Computed values

NaTl4Nb3O14 (R-3m); r2SCAN; bulk elastic modulus 148 GPa